Simulation summary

[hybrid DFT (HSE06)] O vacancy with 2 added H atoms near the amorphous Al2O3/amorphous SiO2 interface, depth in a-Al2O3 = 1.2 Å, relative to interface 1 (remark: one site in one model; a nearby site is lower; a lower state of another sort isn't counted; includes a wider rearrangement of the stack; a lower structure may be missing; the passivant doesn't stay bonded at the defect; an unsure charge correction; not checked against measurements): binding energy of 2 H atoms relative to separate interstitials 2.1 Å into amorphous Al2O3 (positive if bound), Fermi level at the amorphous Al2O3 valence-band edge = 0.53 eV